Simulation summary

| compound | symmetry | theory | result |
|---|---|---|---|
| BiSr$_{4}$NTe | I4mm | r2SCAN+rVV10 | formation energy -1.34 eV/atom |
| V4WFe | P4/mmm | DFT-r2SCAN | electrons per atom (filled shells, V 3d) 4.0; band centre from the Fermi level (filled shells, V 3d) -1.57 eV; electrons per atom (filled shells, W 5d) 5.1; band centre from the Fermi level (filled shells, W 5d) -2.29 eV; electrons per atom (filled shells, Fe 3d) 6.8; band centre from the Fermi level (filled shells, Fe 3d) -2.59 eV |